Calculated properties

r2SCAN meta-GGA run on Sc3IrGa3Ge2 (space group P-62m) finished: density = 7.25 g/cm³, energy above competing phases = -50 meV/atom, cohesive energy = 4.79 eV/atom, states at Fermi level = 0.24 per eV per atom
r2SCAN meta-GGA run on Pt5Sn (space group P63/mcm) finished: density = 18.95 g/cm³, cohesive energy = 5.49 eV/atom, states at Fermi level = 0.699 per eV per atom
r2SCAN meta-GGA run on Ni2Sc4Y3 (space group P-62m) finished: density = 4.45 g/cm³, cohesive energy = 4.26 eV/atom, states at Fermi level = 0.619 per eV per atom
r2SCAN meta-GGA run on CsHf2NdO6 (space group P4/mmm) finished: density = 6.77 g/cm³